DFT results

According to DFT (PBEsol), a film with its surfaces parallel to the (100) planes of Ga2O3 (around 12 angstroms thick, outermost gallium swapped out for aluminum) has a calculated band gap of 2.5 eV. At the DFT-LDA level, Sc2AlGa3N6 (C2/m) shows a calculated band gap of 2.0 eV. According to DFT-LDA, ZnMgK2F6 (Fm-3m) has a mean electron mass of 0.51 electron masses. According to DFT (PBEsol), a sheet of Bi4Sb2Te6S3 has an electron affinity of 4.6 eV. At the HSE06 hybrid DFT level, a free-standing 2D crystal of BiSbSeTe2 (P2/m) (layer count 1) shows an electron affinity of 4.2 eV. At the LAK level, a neutral vacancy on the Zr sublattice in ZrHfC2 (Pmmn) (supercell size: 32 atoms) shows a density of states within about 0.4 eV of the Fermi level of 0.231 states/eV per atom. At the r2SCAN meta-GGA level, a neutral vacancy on the Ge sublattice (next to 2 Ge and 2 Sn) in Si3Ge2Sn (Imm2) (30-atom host supercell, chemical potentials taken from the elemental phases) (remark: doubtful: it includes the strain energy of another functional's geometry) shows a defect formation energy of 2.1 eV. At the HSEsol level, MnNiTi2O6 (R3) shows a calculated gap between filled and empty levels of 2.527 eV and a largest spin moment on one atom of 4.055 μB. At the DFT (PBEsol) level, the (10-10) surface of Ti3CN2 (P-3m1) (7.9 Å film) shows a density of states within about 0.2 eV of the Fermi level of 0.410 states/eV per atom. According to DFT (PBEsol), the (11-20) surface of theta-TaN (P-6m2) (8.8 Å film) has a work function of 4.5 eV. Experimentally, TaN (phase not stated) has a work function of 4.3 eV (film, approximate, gate metal). According to DFT (PBEsol), a Cs dopant on a Ba site in WNiSrBaO6 (F-43m) (sublattice concentration 1/4) has a lattice constant a of 7.935 Å, a mean distance from the doped site to its 12 nearest neighbours of 2.874 Å and a change in volume per atom of 0.164 %. At the DFT (PBEsol) level, Ni4TiAs2 (P42/mnm) shows an energy of formation of -0.5 eV per atom. At the HSE06 hybrid DFT level, a sheet of SnGe3C4 shows an electron affinity of 2.3 eV. According to DFT (PBEsol), baddeleyite-type TiO2 (P21/c) has a shortest distance between two atoms of 1.866 Å. According to PBE+D4, a free-standing 2D crystal of Bi2Sb2Se3Te3 (Pm) (layer count 1) (remark: doubtful) has an electron affinity of 4.5 eV. At the rev-vdW-DF2 level, F substituting for O in AlOCl (Pmmn) (1 in 8) shows a substitution energy of 3.3 eV. According to DFT-LDA, the (010) surface of CoCuSi2 (Pmc21) (11.5 Å film) has a work function of 4.1 eV. At the DFT-LDA level, a neutral Y vacancy in YScAlN3 (P3m1) (24-atom cell, from the pure elements) (remark: doubtful: it includes the strain energy of another functional's geometry) shows a defect formation energy of 8.5 eV. At the PET-OMat-S+D3(BJ) (machine-learned potential) level, a free-standing 2D crystal of GaInSe2 (Cm) (2 layers thick) shows a cleavage energy of 0.3 J/m². At the r2SCAN meta-GGA level, a (11-20)-oriented surface of CuCaP (P63/mmc) (film 4.0 angstroms in thickness) shows an ionization potential of 3.9 eV. At the AM05 level, VHfN2 (P-6m2) shows a density of states within about 0.4 eV of the Fermi level of 0.622 states/eV per atom. At the PET-OMat-S (machine-learned potential) level, Au10SrBa (P6/mmm) (remark: doubtful: the cell and its end members may not have kept one structure) shows an energy of mixing from BaAu5 and SrAu5 in the P6/mmm structure of 1.525 meV/atom. At the DFT (PBEsol) level, a (010)-oriented surface of Pt3TeSSe4 (Cm) (film 5.7 angstroms in thickness) shows a mean distance to the nearest neighbour of 2.417 Å, a distance between the film's outermost nuclei of 3.692 Å and a shortest distance between two atoms of 2.273 Å. At the DFT (PBE) level, a (110) film of Sn (about 10 Å thick, with Ge for the outermost Sn) shows a calculated band gap of 0.0 eV.